Task: estimate the r2SCAN result for the (11-20) surface of CdSnS2 in P63mc (4.0 Å film).
Answer: surface energy σ 0.22 J/m²